First-principles data

An O atom (bonded to 2 In, 1 Ga and 1 Zn at 1.88 to 2.19 Å) in amorphous InGaZnO4 (defect-free, quenched sample 2) was studied in LAK on r²SCAN geometries (remark: such values missed their lab check; a learned potential made the glass), where its C_Q(¹⁷O) equals 2.33 MHz.